DFT results

[HSE06 ΔSCF on r2SCAN+rVV10 geometries] bare anatase TiO2(101), surface Ti atom (bonded to 5 O and H, and to C of the adsorbate; 0.7 Å below the adsorbate-free surface's top heavy atom) beside intact adsorbed AlEt3, coverage 0.86 per nm² (remark: its lab check passed, but had no case like this; at best metastable, as a reacted form is lower; less sure, as electrons probably drifted into a level that the hole pulls down; less sure for a transition metal in a compound): Ti 2p3/2 binding energy shift relative to the substrate peak = -0.33 eV
[TASK] interstitial In near the a-Al2O3/a-InGa3Zn2O8 interface, 2.8 Å into the amorphous InGa3Zn2O8 from interface 1, bonded to 6 O at charge +3, bonded to 1 Ga + 3 O at charge +1 (remark: one site in one model; a metastable level in HSE06; the glass itself may hold the carrier; the same calculation in HSE06 missed its lab check): (+2/+1) charge transition level above the a-InGa3Zn2O8 VBM = 1.77 eV
[r2SCAN+rVV10] amorphous Si:H at 10 at.% H concentration (cell composition H12Si108), one Kr atom, at rest in the lowest-energy site of one cell, centered 2.48 Å from the nearest atom of the pristine glass, shortest contact Kr–H 2.69 Å (remark: a learned potential made the glass): Bader charge on Kr = -0.02 e, largest shift in position of a host atom = 0.24 Å, E_strain (glass) = 0.07 eV
[r2SCAN with HSE06 band edges] cubic ordered Mg0.25Zn0.75Se in P-43m, no. 215, Pd substituting for Mg, chemically ordered alloy: max. stable charge state q = 1 e, q_min (lowest stable charge state) = -1 e
[LAK on r2SCAN geometries] amorphous Ga2O3, O atom (bonded to 4 Ga; 2.57 Å from the defect) at interstitial H (charge -1; as H on metal; nearest metals Ga at 1.5 Å, Ga at 2.2 Å, Ga at 2.7 Å, Ga at 2.8 Å and Ga at 2.9 Å) (remark: such values missed their lab check; a learned potential made the glass; usually not the lowest form at this charge): electric quadrupole coupling constant C_Q of the O-17 nucleus = 2.25 MHz
[LAK on r2SCAN geometries] amorphous In-Ga-Zn-O (In:Ga:Zn = 2:1:2), O atom (bonded to 2 In and 2 Zn; to 2 In and 1 Zn without the defect; 2.98 Å from the defect) at an O vacancy with one H 3.2 Å away (charge -1; as H on metal; the missing O was bonded to 1 In, 1 Ga and 2 Zn; the metals nearest to the vacant site are Ga at 1.5 Å, In at 1.9 Å, Zn at 2.2 Å, In at 3.0 Å and In at 3.6 Å) (remark: such values missed their lab check; a learned potential made the glass; metals trap two of the electrons, and in HSE06 such forms are almost never as stable as charge +1): electric quadrupole coupling constant C_Q of the O-17 nucleus = -2.28 MHz
[r²SCAN] NiSi2 in Fm-3m, In on Ni's site (remark: not checked against measurements): dissolution energy of In with elemental bulk In and Ni as reference states = 5.69 eV
[r2SCAN on HSE06 geometries] diamond cubic Si, substitutional Pt complexed with substitutional S, charge +1, spin 1/2, about C1 symmetry, nucleus: Si with 4 Si at 2.35 to 2.37 Å, 3.86 Å from the atom with the most spin, mean of 2 alike: spin density integrated over the atom's Voronoi cell = 0.042 electrons
[HSE06 on r2SCAN+rVV10 geometries] the 180° domain wall on (010) in polar orthorhombic (Pca21) HfO2, with the tetragonal pattern kept and the polar layers shifted by half a cell (remark: not checked against measurements): domain-wall migration barrier for a one-step shift of the whole wall, with O staying in its cation tetrahedron = 33.6 mJ/m²
[HSE06] zincblende GaAs, S substituting for As complexed with a Ga monovacancy, charge -1, spin 1/2, about Cs symmetry, nucleus: Ga with 4 As at 2.43 to 2.48 Å, 2.43 Å from the atom with the most spin, mean of 2 alike (remark: rough, as it's sensitive to the k-mesh; the isotropic part lacks core polarization): smallest-magnitude principal value of the ⁶⁹Ga hyperfine tensor = -30.2 MHz, ⁶⁹Ga A-tensor eigenvalue of intermediate magnitude = -36.1 MHz, ⁶⁹Ga A-tensor eigenvalue of largest magnitude = -37.9 MHz
[RPBE] sodium at the Σ5 (310)[001] symmetric tilt grain boundary in fcc copper, one segregated atom for every 0.81 nm² of boundary (remark: only its sign in r2SCAN was checked against measurements): effect of solute on work of separation, per solute atom, Rice-Wang (positive = cohesion-enhancing, negative = embrittling), ground-state solute site on either fracture surface = -1.14 eV
[HISS] α-Al2O3 in R-3c, La on Al's site next to a vacancy of O, net spin 0 μB at charge +2 and 1 μB at charge +1, in a metastable form at charge +1 (remark: such values missed their lab check): FWHM at 0 K of the luminescence from electron capture by a centre of charge +2 = 0.73 eV, emission FWHM at 0 K for hole capture in charge state +1 = 0.75 eV
[harmonic transition-state theory on optB88-vdW//rev-vdW-DF2] HCOOH* → COOH* + H* on Cp-precovered Rh(111) (1.9 Cp/nm²), cell cross-section 1.57 nm^2 (remark: the same calculation in rev-vdW-DF2 missed its lab check on clean surfaces' barriers; any barrier to entering the layer is left out): log10 of the probability of reaction per impinging gas molecule at 300 °C, provided the layer does not block it = -1.3
[DD-PBE0 on HSE06 geometries] monoclinic ZrO2 in P21/c, Cl on O's site next to Ta on Zr's site, charge +1, spin 1/2, on the O site with 3 Zr at a mean 2.09 Å, about C1 symmetry, nucleus: O with 1 Ta at 2.09 Å and 3 Zr at 2.17 to 2.26 Å, 2.09 Å from the atom with the most spin: ¹⁷O hyperfine coupling (A_xx + A_yy + A_zz)/3 = -1.72 MHz, electron–nuclear dipolar coupling constant T for ¹⁷O (A∥ = A_iso + 2T) = -3.58 MHz, e²qQ/h for ¹⁷O = 1.07 MHz, spin density integrated over the atom's Voronoi cell = 0.031 electrons
[r²SCAN] Sn at the coincidence interface of Mo(110) with N-terminated TiN(111), substituting on the most compressed Mo site, one solute atom per 0.98 nm², matched at 14:13 surface cells, rotated by 0.8°, TiN strained by 0.2% and -2.7% (remark: not checked against measurements; an idealized interface, with no sites tried inside the TiN): segregation energy ΔE_seg from a bulk Mo substitutional site (negative if bound) = 1.73 eV
[RPBE//r2SCAN+rVV10] bare InAs(110) surface, reaction As(CH3)3(g) → As(CH3)2* + CH3* (dissociative adsorption; As(CH3)2 goes to the As atom and CH3 to the In atom) at two bonded surface atoms (bare In and bare As), periodic surface cell, 1.57 nm² (remark: not checked against measurements): binding energy before reaction (negative if bound) = -0.17 eV, reaction energy relative to the separated reactants = 0.14 eV
[r2SCAN+rVV10//rev-vdW-DF2] Al(C2H5)2F adsorbed on Al-terminated Ni2Al3(10-11) (remark: the same calculation in rev-vdW-DF2 missed its lab check on binding energies): adsorption Gibbs free energy ΔG_ads(T, p) at T = 200 °C and p = 10 Pa, harmonic approximation = -0.69 eV, adsorption Gibbs free energy ΔG_ads(T, p) at T = 300 °C and p = 10 Pa, harmonic approximation = -0.42 eV, adsorption Gibbs free energy ΔG_ads(T, p) at T = 400 °C and p = 10 Pa, harmonic approximation = -0.14 eV
[r²SCAN] cubic AlIr in Pm-3m, no. 221, Ag substituting for Ir: Bader charge on Ag = -0.98 e, atomic magnetic moment of silver = 0 Bohr magnetons, trace of the relaxation volume tensor = 4.1 Å³, shortest Ag-Al interatomic distance = 2.60 Å, shortest Ag-Ir interatomic distance = 3.02 Å
[r2SCAN-D4//ωB97X-D3(BJ)] gas-phase dissociative electron attachment e⁻ + SePhCl → SePh⁻ + Cl (remark: not checked against measurements): 0 K thermochemical limit for the reaction = 0.26 eV
[r²SCAN] amorphous In-Ga-Zn oxide (In:Ga:Zn = 1:1:4), Zn atom (bonded to 4 O; 3.37 Å from the defect) at an O vacancy (charge +2; the missing O was bonded to 2 In and 2 Zn; nearest metals Zn at 2.2 Å, Zn at 2.2 Å, Ga at 2.7 Å, In at 2.8 Å and In at 2.9 Å) (remark: not checked against measurements; a learned potential made the glass; without the cell's charged background, about 0.2 eV higher per unit of positive charge; with the core hole its sign may differ): Zn 1s binding energy shift without final-state effects, relative to the Zn average in the defect-free film = 0.46 eV, initial-state Zn 1s core-level shift (CLS) from the same atom's binding energy in the pristine structure = 0.13 eV
[DD-PBE0 on HSE06 geometries] α-quartz GeO2 in P3121, no. 152, Al substituting for Ge complexed with Hf substituting for Ge, charge 0, spin 1/2, about C1 symmetry, nucleus: O with 1 Al at 1.81 Å and 1 Hf at 2.03 Å, with the most spin (remark: HSE06, which gave the structure, may spread the hole too far): ¹⁷O hyperfine coupling (A_xx + A_yy + A_zz)/3 = -49.7 MHz, electron–nuclear dipolar coupling constant T for ¹⁷O (A∥ = A_iso + 2T) = -115 MHz, e²qQ/h for ¹⁷O = -13.6 MHz, spin density integrated over the atom's Voronoi cell = 0.774 electrons
[r2SCAN+rVV10] otherwise hydrogen-covered germanium (001)-(2×1) surface, reaction GeH3CH3(g) → GeH2CH3* + H* (dissociative adsorption) at the two atoms of one dimer (bare Ge and bare Ge), periodic surface cell, 2.56 nm² (remark: this method missed its lab check on barriers): E_a from the adsorbed state = 0.60 eV, ΔE_TS with reactants at infinite separation as reference = 0.06 eV, E_a,rev = 1.95 eV, overall activation energy, largest rise from any state to a later one = 0.60 eV
[transition-state theory with Eckart tunneling on PBE0-D3(BJ)//ωB97X-D3(BJ)] metathesis reaction Sn(CH3)4 + SiCl(CH3)3 → Sn(CH3)3Cl + Si(CH3)4 in the gas phase (remark: not checked against measurements): log10(k_∞/cm³ molecule⁻¹ s⁻¹) at 100 °C = -42.2, log10(k_∞/cm³ molecule⁻¹ s⁻¹) at 200 °C = -36.5, log10(k_∞/cm³ molecule⁻¹ s⁻¹) at 300 °C = -32.7, log10(k_∞/cm³ molecule⁻¹ s⁻¹) at 400 °C = -30.0
[r²SCAN] rocksalt ZrN, Cu substituting for Zr complexed with a Zr monovacancy, minimum-energy geometry along the jump path (remark: not checked against measurements): lowest principal elastic dipole moment (positive sign: defect expands the lattice) = -2.7 eV, intermediate principal elastic dipole component (sign convention: positive = expansive) = -1.4 eV, maximum eigenvalue of the elastic dipole tensor P_ij (positive = expansive) = -1.3 eV